At the PET-OMat-S (machine-learned potential) level, LiPtPd2 (P4/mmm) (on the lattice of MgPtPd2) shows a modulus of rigidity (Hill average) of 30.97 GPa, a Young's modulus (Voigt–Reuss–Hill average) of 83.96 GPa, an elastic stiffness constant C11 of 118.3 GPa, an elastic stiffness constant C12 of 71.74 GPa, an elastic stiffness constant C13 of 95.77 GPa and an elastic stiffness constant C33 of 126.4 GPa. According to PET-MAD-S 1.6 (machine-learned potential), CaAg4P2 (R-3m) has an elastic stiffness constant C44 of 22.59 GPa, a Poisson's ratio νH in the Hill approximation of 0.343, a polycrystalline longitudinal sound velocity of 3.891 km s⁻¹, an isotropic aggregate VS of 1.902 km s⁻¹ and a Debye temperature from elastic constants of 238.6 K. According to PBEsol, tetragonal Ni₃Pt₄Mo (#139) (at a pressure of 4.5 GPa) has a V/N of 13 Å3/atom. According to rVV10, monoclinic C₁₂H₈AuN₅O₃ (#5) (+1.5% equibiaxial strain in (001), other strain components zero) (remark: doubtful) has an orientationally averaged effective hole mass (harmonic average) of 3.025 mₑ. At the PET-OMat-S (machine-learned potential) level, tetragonal Ni₂ZrAs₂ (#139) shows a modulus of rigidity (Hill average) of 20.26 GPa, a Young's modulus (Voigt–Reuss–Hill average) of 58.00 GPa, an elastic stiffness constant C11 of 211.5 GPa, an elastic stiffness constant C12 of 95.12 GPa, an elastic stiffness constant C13 of 123.9 GPa and an elastic stiffness constant C33 of 165.1 GPa. At the PBEsol level, cubic Be₃MgSe₄ (#215) shows a static εr of 8. At the MACE-MPA-0 (machine-learned potential) level, tetragonal BiPd₆La (#123) shows a wavenumber of the lowest-lying optical phonon at the Brillouin zone centre (negative if imaginary) of 61.90 cm-1. According to optB86b-vdW, monoclinic MoRe₄Ta₂ (#12) has a mean density of states in a window of roughly ±0.2 eV centred on EF of 0.733 states/eV per atom.